First-principles data

- gaseous ZrCl4(NH3), name: amminetetrachlorozirconium: ωB97M-V//ωB97X-D3(BJ) Zr 4d character of the added electron's orbital in the geometry-optimised anion 73 %, Cl 3p character of the added electron's orbital in the geometry-optimised anion 14 %, excess-electron orbital weight outside the occupied free-atom shells (relaxed anion) 9 %, r.m.s. radius of the attached electron's orbital in the geometry-optimised anion 1.6 angstrom
- gaseous ZrCp(OH)3, name: (cyclopentadienyl)trihydroxozirconium: ωB97M-V//ωB97X-D3(BJ) (remark: the ion is at best metastable) Zr 4d character of the added electron's orbital in the geometry-optimised anion 62 %, Zr 5s character of the added electron's orbital in the geometry-optimised anion 18 %, O 2p character of the added electron's orbital in the geometry-optimised anion 6 %, C 2p character of the added electron's orbital in the geometry-optimised anion 6 %, excess-electron orbital weight outside the occupied free-atom shells (relaxed anion) 7 %, r.m.s. radius of the attached electron's orbital in the geometry-optimised anion 1.9 angstrom
- gaseous ZrCpBr, name: bromo(cyclopentadienyl)zirconium: ωB97M-V//ωB97X-D3(BJ) (remark: a ground state's spin is unsure) Zr 4d character of the added electron's orbital in the geometry-optimised anion 85 %, C 2p character of the added electron's orbital in the geometry-optimised anion 13 %, r.m.s. radius of the attached electron's orbital in the geometry-optimised anion 1.7 angstrom
- gaseous Zr(OEt)3, name: triethoxozirconium: ωB97M-V//ωB97X-D3(BJ) Zr 4d character of the added electron's orbital in the geometry-optimised anion 48 %, Zr 5s character of the added electron's orbital in the geometry-optimised anion 44 %, excess-electron orbital weight outside the occupied free-atom shells (relaxed anion) 6 %, r.m.s. radius of the attached electron's orbital in the geometry-optimised anion 2.5 angstrom